marcasite-type OsP2 (Pnnm), (010) surface, 11.8 Å film | HSE06 hybrid DFT | IP 5.9 eV